{"compound": "titanium niobium aluminum carbide (Ti3NbAl2C2)", "space_group": "P3m1, No. 156", "method": "SevenNet-l3i5 (machine-learned potential)", "average volume per atom [Å³/atom]": 14.2}